Computed values

r²SCAN+rVV10 gives the etch step (*Si)3SiF + H2O(g) → (*Si)2SiF(OH) + *SiH (H2O breaking the Si-Si back bond) on (111)-oriented silicon in which every top surface atom carries one F atom (1.15 nm² supercell) (remark: its k-points omit Γ, so the gap may be too wide) a computed band gap of the thin slab before the reaction step, including surface states of 1.30 eV, a computed E_g of the thin slab at the TS, surface states included of 1.31 eV and a computed E_gap (thin slab, incl. surface states, products adsorbed) of 1.29 eV. HSE06-D3(BJ)//r²SCAN+rVV10 gives the etch step (*N)3Si(NH2) + HF(g) + H2O(g) → (*N)3SiF + H2O(g) + NH3(g) (HF replacing NH2, with H2O as the proton's relay) on amorphous Si3N4 with NH2 and NH surface densities of 4.3 and 4.3 nm⁻² (scission of the 1.72 Å bond at the Si with starting Si-N bonds of 1.72, 1.75, 1.77 and 1.77 Å, in-plane cell area 1.16 nm²) (remark: its edge-sharing tetrahedra may be unusually reactive; one patch of a glass that a learned potential made; one site of one small amorphous model; the surface is metastable, as it has a lower form) a computed thin-slab band gap including surface states after the reaction step and removal of any gaseous product of 4.51 eV, an E_HOMO − E_vac of the slab (after the step, any gaseous product desorbed) of -5.37 eV and an E_LUMO − E_vac of the slab (after the step, any gaseous product desorbed) of -0.86 eV. HSE06-D3(BJ)//r²SCAN+rVV10 gives the etch step *GeF2 + HCl(g) → *GeF2-Cl + H (on 1 O) (HCl splitting its H-Cl bond) on fluorinated rutile GeO2(110), with 5.6 terminal F and 5.6 bridging F per nm² (at a site with one Ge that starts bonded to O at 1.84, O at 1.84, O at 1.86, O at 1.86, F at 1.92 and F at 1.92 Å, 1.07 nm² cell) (remark: sensitive to the slab's thickness) a computed band gap of the thin slab before the reaction step, including surface states of 4.05 eV, a slab HOMO energy vs. vacuum before the reaction step of -10.79 eV, an E_LUMO − E_vac of the slab before reaction of -6.74 eV and a computed E_g of the thin slab at the TS, surface states included of 2.60 eV. HSE06-D3(BJ)//r²SCAN+rVV10 gives the etch step (*Ge)3GeH + HBr(g) → (*Ge)3GeBr + H2(g) (HBr replacing H) on (111)-oriented germanium in which every top surface atom carries one H atom (1.25 nm² supercell) (remark: its k-points omit Γ, so the gap may be too wide) a computed band gap of the thin slab before the reaction step, including surface states of 1.82 eV, a slab HOMO energy vs. vacuum before the reaction step of -4.87 eV, an E_LUMO − E_vac of the slab before reaction of -3.05 eV, a computed E_g of the thin slab at the TS, surface states included of 1.58 eV, a computed thin-slab band gap including surface states after the reaction step and removal of any gaseous product of 1.82 eV and an E_HOMO − E_vac of the slab (after the step, any gaseous product desorbed) of -5.16 eV. HSE06-D3(BJ)//r²SCAN+rVV10 gives the etch step *NH + HBr(g) → Br (on 1 Ga) + *NH-H (HBr splitting its H-Br bond) on GaN(10-10) surface with one terminal Ga-F bond per top-layer Ga and one terminal N-H bond per top-layer N (0.99 nm² supercell) a computed band gap of the thin slab before the reaction step, including surface states of 3.85 eV, a slab HOMO energy vs. vacuum before the reaction step of -8.71 eV, an E_LUMO − E_vac of the slab before reaction of -4.86 eV, a computed E_g of the thin slab at the TS, surface states included of 3.75 eV and a computed E_gap (thin slab, incl. surface states, products adsorbed) of 3.85 eV. HSE06-D3(BJ)//r²SCAN+rVV10 gives the etch step (*O)2SiF2 + H2O(g) + H2O(g) → (*O)SiF2(OH) + *OH + H2O(g) (H2O breaking the Si-O back bond, with a second H2O as the proton's relay; once the site has reacted with 1 HF) on OH-functionalized amorphous SiO2 at 4.1 OH/nm² (at the Si atom initially bonded to two F (1.57, 1.58 Å) and two O (1.60, 1.61 Å), 1.61 Å bond cleaved, 1.45 nm² surface cell) (remark: one patch of a glass that a learned potential made; one site of one small amorphous model; the surface is metastable, as it has a lower form) a computed band gap of the thin slab before the reaction step, including surface states of 7.42 eV, a slab HOMO energy vs. vacuum before the reaction step of -8.96 eV, an E_LUMO − E_vac of the slab before reaction of -1.54 eV and a computed E_g of the thin slab at the TS, surface states included of 7.27 eV. HSE06-D3(BJ)//r²SCAN+rVV10 predicts that the etch step *Al + *OH + HBr(g) → *Al-Br + H2O(g) (HBr turning OH into H2O) on AlN(10-10) facet whose top Al atoms each carry one OH and whose top N atoms each carry one H (0.93 nm² supercell) (remark: the surface is metastable, as it has a lower form) has a computed band gap of the thin slab before the reaction step, including surface states of 5.85 eV, a slab HOMO energy vs. vacuum before the reaction step of -7.55 eV, an E_LUMO − E_vac of the slab before reaction of -1.69 eV, a computed thin-slab band gap including surface states after the reaction step and removal of any gaseous product of 5.88 eV, an E_HOMO − E_vac of the slab (after the step, any gaseous product desorbed) of -7.90 eV and an E_LUMO − E_vac of the slab (after the step, any gaseous product desorbed) of -2.01 eV. HSE06-D3(BJ)//r²SCAN+rVV10 predicts that the etch step F2(g) → F (on the site's neighbour Ge) + F (on the site's neighbour Ge), with the surface's Ge-Ge parted (the first reaction of F2 near the Si-Ge back bond of (*Ge)(*GeH)(*Si)SiH) on Si0.5Ge0.5(100)-(2×1), with one H on each dimer atom (at a site with one Si that starts bonded to H at 1.49, Si at 2.36, Ge at 2.40 and Ge at 2.45 Å, 1.22 nm² cell) (remark: its electronic state is in doubt; its k-points omit Γ, so the gap may be too wide; one random arrangement of the alloy) has a computed E_gap (thin slab, incl. surface states, products adsorbed) of 0.23 eV. HSE06-D3(BJ)//r²SCAN+rVV10 predicts that the etch step CH2F2(g) → CH2F (on 1 O and 1 Zn) + F (on 1 Zn) (CH2F2 breaking its C-F bond) on bare wz-ZnO(10-10) slab (1.34 nm² supercell) has a computed band gap of the thin slab before the reaction step, including surface states of 2.51 eV, a slab HOMO energy vs. vacuum before the reaction step of -6.72 eV, an E_LUMO − E_vac of the slab before reaction of -4.21 eV, a computed E_g of the thin slab at the TS, surface states included of 2.53 eV and a computed E_gap (thin slab, incl. surface states, products adsorbed) of 2.56 eV. r²SCAN+rVV10 predicts that the reaction P2(g) → P2* (adsorption of a growth species) on H-capped (2×2) InP(001) (one H on each dimer, 1.39 nm² cell) (remark: its k-points omit Γ, so the gap may be too wide) has a computed gap of the thin slab with its surface states (before adsorption) of 1.46 eV and a computed gap of the thin slab with its surface states (with the molecule adsorbed) of 1.25 eV. HSE06-D3(BJ)//r²SCAN+rVV10 gives a neutral Sn atom on Si's site in strained H:Si(001)-2×1 (ε_∥ = +1.5%) (2.44 nm² surface cell) (remark: its k-points omit Γ, so the gap may be too wide) a computed gap of the thin slab with its surface states (with Sn in the sixth atomic layer) of 1.69 eV, a highest occupied level of the slab (with Sn in the sixth atomic layer, relative to vacuum) of -5.23 eV, a lowest unoccupied level of the slab (with Sn in the sixth atomic layer, relative to vacuum) of -3.53 eV, a computed gap of the thin slab with its surface states (with Sn in the ninth atomic layer) of 1.69 eV, a highest occupied level of the slab (with Sn in the ninth atomic layer, relative to vacuum) of -5.22 eV and a lowest unoccupied level of the slab (with Sn in the ninth atomic layer, relative to vacuum) of -3.53 eV. HSE06-D3(BJ)//r²SCAN+rVV10 predicts that a neutral C atom on Si's site in clean Si(001)-2×1, calculated in a cell of four dimers (1.18 nm² surface cell) (remark: its k-points omit Γ, so the gap may be too wide) has a computed gap of the thin slab with its surface states (with C in the third atomic layer (under a dimer row)) of 0.77 eV, a highest occupied level of the slab (with C in the third atomic layer (under a dimer row), relative to vacuum) of -5.45 eV, a lowest unoccupied level of the slab (with C in the third atomic layer (under a dimer row), relative to vacuum) of -4.68 eV, a computed gap of the thin slab with its surface states (with C in the fourth atomic layer (between the dimer rows)) of 0.71 eV, a highest occupied level of the slab (with C in the fourth atomic layer (between the dimer rows), relative to vacuum) of -5.46 eV and a lowest unoccupied level of the slab (with C in the fourth atomic layer (between the dimer rows), relative to vacuum) of -4.75 eV. HSE06-D3(BJ)//r²SCAN+rVV10 predicts that the etch step *ZrF5 + HCl(g) → *ZrF5-Cl + H (on 1 O) (HCl splitting its H-Cl bond) on fluorinated monoclinic ZrO2(-111), with 18.0 F per nm² (1.33 nm² supercell) (remark: the surface is metastable, as it has a lower form) has a computed band gap of the thin slab before the reaction step, including surface states of 5.85 eV, a slab HOMO energy vs. vacuum before the reaction step of -10.49 eV, an E_LUMO − E_vac of the slab before reaction of -4.64 eV and a computed E_g of the thin slab at the TS, surface states included of 4.84 eV. HSE06-D3(BJ)//r²SCAN+rVV10 predicts that the reaction GaCH3(g) → GaCH3* (adsorption of a growth species) on clean Si(001)-2×1, with its top layer of As (2.36 nm² surface cell) (remark: a bond of the slab itself opens; its k-points omit Γ, so the gap may be too wide) has a computed gap of the thin slab with its surface states (before adsorption) of 2.22 eV, a highest occupied level of the slab (before adsorption, relative to vacuum) of -6.08 eV, a lowest unoccupied level of the slab (before adsorption, relative to vacuum) of -3.86 eV, a computed gap of the thin slab with its surface states (with the molecule adsorbed) of 2.20 eV, a highest occupied level of the slab (with the molecule adsorbed, relative to vacuum) of -5.91 eV and a lowest unoccupied level of the slab (with the molecule adsorbed, relative to vacuum) of -3.71 eV. r²SCAN+rVV10 gives the etch step *GaBr2 + HBr(g) → *GaBr2-Br + H (on 1 Br) (HBr splitting its H-Br bond; once the site has reacted with 2 HBr) on bare a-InGaZnO4 (at a site with one Ga that starts bonded to O at 1.86, O at 1.96, O at 2.01, O at 2.03 and Br at 2.36 Å, 1.16 nm² cell) (remark: one patch of a glass that a learned potential made; the reference surface relaxed to a lower form; the site starts with other ligands than the equation's) a computed band gap of the thin slab before the reaction step, including surface states of 1.74 eV and a computed E_gap (thin slab, incl. surface states, products adsorbed) of 1.66 eV. HSE06-D3(BJ)//r²SCAN+rVV10 gives the reaction GaCl(g) → GaCl* (adsorption of a growth species) on clean GaP(001)-2×4 with mixed dimers (2.36 nm² surface cell) (remark: a bond of the slab itself opens; its k-points omit Γ, so the gap may be too wide) a computed gap of the thin slab with its surface states (before adsorption) of 1.93 eV, a highest occupied level of the slab (before adsorption, relative to vacuum) of -5.05 eV, a lowest unoccupied level of the slab (before adsorption, relative to vacuum) of -3.12 eV, a computed gap of the thin slab with its surface states (with the molecule adsorbed) of 1.91 eV, a highest occupied level of the slab (with the molecule adsorbed, relative to vacuum) of -5.43 eV and a lowest unoccupied level of the slab (with the molecule adsorbed, relative to vacuum) of -3.52 eV. r²SCAN+rVV10 predicts that the etch step CH3Cl(g) → CH3 (on 1 O) + Cl (on 2 In) (CH3Cl breaking its C-Cl bond) on bare (111)-oriented bixbyite In2O3 surface (1.78 nm² supercell) has a computed band gap of the thin slab before the reaction step, including surface states of 1.39 eV, a computed E_g of the thin slab at the TS, surface states included of 1.42 eV and a computed E_gap (thin slab, incl. surface states, products adsorbed) of 1.32 eV. r²SCAN+rVV10 gives a neutral P atom on N's site in bare AlN(11-20) (1.07 nm² surface cell) (remark: its k-points omit Γ, so the gap may be too wide) a computed gap of the thin slab with its surface states (with P in the top atomic layer) of 3.87 eV and a computed gap of the thin slab with its surface states (with P in the second atomic layer) of 3.36 eV.